GLLB-SC gives MgSn2S3 (I4/mmm, No. 139) a hole effective mass (harmonic mean over directions) of 0.202 m_0.
r2SCAN gives YScInGaN4 (Pm, No. 6) a hole effective mass (harmonic mean over directions) of 1.192 m_0, a maximum zone-centre vibrational frequency of the computational cell of 636.7 cm^-1 and a mixing energy relative to Sc2InGaN4 and Y2InGaN4 in the Amm2 structure of 14.09 meV/atom.
LDA gives Ag3CuS2 (R-3m, No. 166) a hole effective mass (harmonic mean over directions) of 0.424 m_0, a C11 of 82.85 GPa, a C12 of 90.91 GPa, a C13 of 45.71 GPa and a C33 of 65.35 GPa.
r2SCAN predicts that ordered Cd0.4Hg0.2Zn0.4Se (R3m, No. 160) has a hole effective mass (harmonic mean over directions) of 0.231 m_0.
r2SCAN+SOC gives Cs2K2BeBi2 (R3m) a hole effective mass (harmonic mean over directions) of 1.640 m_0 and a mixing energy relative to Cs4BeBi2 and K4BeBi2 in the R-3m structure of 20.02 meV/atom.
PBEsol gives ordered In0.25Ga1.25Al0.5O3 (P1, No. 1) (remark: doubtful) a hole effective mass (harmonic mean over directions) of 2.598 m_0.
LDA predicts that Ag2ZnSiS3Se (Cm, No. 8) (remark: doubtful) has a hole effective mass (harmonic mean over directions) of 0.775 m_0.
PBEsol gives ordered ZrTa0.5Nb2.5O6 (P1, No. 1) a hole effective mass (harmonic mean over directions) of 2.412 m_0, a G_VRH of 63.18 GPa, an isotropic Young's modulus in the Voigt–Reuss–Hill (VRH) scheme of 165.3 GPa, a maximum zone-centre vibrational frequency of the computational cell of 763.0 cm^-1, a mixing energy relative to ZrNb3O6 and ZrTa3O6 in the R-3 structure of -1.777 meV/atom and a polycrystalline Poisson's ratio ν (Hill average) of 0.308.